| crystal | case | functional | remark | ΔEB(W 4f) relative to the perfect crystal [eV] |
|---|---|---|---|---|
| 2H-WSe2 | selenium-site oxygen (OSe), 2H polytype, at the measured lattice, charge 0, atom: W with 1 O at 2.08 Å and 5 Se at 2.52 to 2.54 Å, 2.1 Å from the defect | PBEsol ΔSCF on r2SCAN geometries | such values missed their lab check, which had only other elements | 0.27 |